1. bromine-passivated silicon (001) surface with 2×1 periodicity, neutral Pb atom on Si's site, lateral cell area of 2.36 nm²: r²SCAN+rVV10 (remark: this method missed its lab check) segregation energy from layer 9 to layer 6, negative if favorable -0.02 eV
2. 2×1-reconstructed clean Ge(001) surface at −3.0% biaxial in-plane strain, neutral Al atom on Ge's site, lateral cell area of 1.20 nm²: r²SCAN+rVV10 (remark: this method missed its lab check) segregation energy from layer 9 to layer 6, negative if favorable -0.01 eV